Task: estimate the r2SCAN+rVV10 result for the reaction Sc-O + H2O → Sc-OH + H-O of one molecule with one Sc-O bond in Sc2O3 with an amorphous structure (at one 2.31 Å bond picked as typical, with the attacked Sc bonded to 7 O, and the leaving O to 4 Sc at angles of 90°, 100° and 132° to the bond, in the product) (remark: a learned potential made the glass; other bonds change too).
Answer: distance between the attacked Sc and the leaving O 3.52 angstrom, Sc–O distance (attacked atom to the molecule's O) 2.15 angstrom, r(O_mol···H_transferred) 3.28 angstrom and interatomic distance between the departing O and the migrating H 0.99 angstrom